Calculated properties

compound & symmetry & method & result \\
\hline
Sn3O4 & P42/mbc & r2SCAN & percent change of axes for 1 percent of volume (a) 0.39; percent change of axes for 1 percent of volume (c) 0.22 \\
double perovskite WCa3O6 & - & r2SCAN & percent change of axes for 1 percent of volume (a) 0.33; percent change of axes for 1 percent of volume (b) 0.27; percent change of axes for 1 percent of volume (c) 0.40 \\
LaYO3 & Imma & r2SCAN & percent change of axes for 1 percent of volume (a) 0.39; percent change of axes for 1 percent of volume (b) 0.48; percent change of axes for 1 percent of volume (c) 0.13 \\
Ba7FeB6O18 & R-3 & r2SCAN+U & percent change of axes for 1 percent of volume (a) 0.43; percent change of axes for 1 percent of volume (c) 0.13 \\
FeAl6 & Cmcm & r2SCAN & percent change of axes for 1 percent of volume (a) 0.29; percent change of axes for 1 percent of volume (b) 0.32; percent change of axes for 1 percent of volume (c) 0.39 \\
Cu2As & P4/nmm & r2SCAN & percent change of axes for 1 percent of volume (a) 0.40; percent change of axes for 1 percent of volume (c) 0.19 \\
NiF3 & R-3 & r2SCAN+U & percent change of axes for 1 percent of volume (a) 0.49; percent change of axes for 1 percent of volume (c) 0.03 \\
BiGeTe3 & P-31m & r2SCAN+rVV10 & percent change of axes for 1 percent of volume (a) 0.15; percent change of axes for 1 percent of volume (c) 0.69 \\
Ru5Si3 & Pbam & r2SCAN & percent change of axes for 1 percent of volume (a) 0.52; percent change of axes for 1 percent of volume (b) 0.29; percent change of axes for 1 percent of volume (c) 0.19 \\
perovskite MoCaO3 & - & r2SCAN+U & percent change of axes for 1 percent of volume (a) 0.26; percent change of axes for 1 percent of volume (b) 0.34; percent change of axes for 1 percent of volume (c) 0.40 \\
α-VIr & Cmmm & r2SCAN & percent change of axes for 1 percent of volume (a) 0.31; percent change of axes for 1 percent of volume (b) 0.36; percent change of axes for 1 percent of volume (c) 0.33 \\
NiSi2 & Cmce & r2SCAN & percent change of axes for 1 percent of volume (a) 0.37; percent change of axes for 1 percent of volume (b) 0.31; percent change of axes for 1 percent of volume (c) 0.32 \\